With r²SCAN, we obtain for an O atom (bonded to 3 Ga; 2.50 Å from the defect) at an O vacancy with one H 2.1 Å away (charge -1; as H on metal; the missing O was bonded to 3 Ga; the metals nearest to the vacant site are Ga at 1.5 Å, Ga at 1.6 Å, Ga at 2.1 Å, Ga at 3.2 Å and Zn at 3.3 Å) in amorphous Ga-Zn oxide (Ga:Zn = 5:1) (remark: such values missed their lab check; a learned potential made the glass; metals trap two of the electrons) a C_Q (e²qQ/h) of ¹⁷O of 5.25 MHz and a quadrupolar asymmetry of 0.41. Calculations on an O atom (bonded to 1 In and 2 Ga at 1.81 to 2.10 Å) in amorphous In-Ga oxide (In:Ga = 1:5) (defect-free, quenched sample 7) with HSE06 on r²SCAN geometries (remark: such values missed their lab check; a learned potential made the glass) yield a C_Q (e²qQ/h) of ¹⁷O of 5.20 MHz.